Calculated properties

## InGaZnO$_{4}$ (amorphous), Zn atom (neighbours O at 1.88, 1.89 and 1.94 Å; nearest metal Zn at 2.84 Å; 2.19 Å from the defect) at an O vacancy (charge +2; the missing O was bonded to 2 In and 2 Zn; nearest metals Zn at 2.2 Å, In at 2.4 Å, In at 2.4 Å, Ga at 3.0 Å and Zn at 3.5 Å)
r2SCAN ΔSCF results
remark: not checked against measurements; a learned potential made the glass; includes a lasting rearrangement of the glass; without the cell's charged background, about 0.2 eV higher per unit of positive charge
Zn 2p core-level shift (CLS) from the mean Zn binding energy in the pristine film: 0.81 eV